DFT-r2SCAN run on Si₁₁Sn (P31m, #157), neutral Si vacancy (V(Si)) (site 2 of 5), simulation box of 36 atoms (remark: doubtful) finished: net spin moment of the cell = 0.250 μB, largest spin moment on one atom = 0.030 μB
DFT-r2SCAN run on CoPt₂ (I4₁/amd, #141), (110)-oriented surface, film thickness 4.0 Å finished: density of states within about 0.2 eV of the Fermi level = 0.793 states/eV per atom, spin polarisation near the Fermi level = -38.58 %, largest spin moment on one atom = 2.326 μB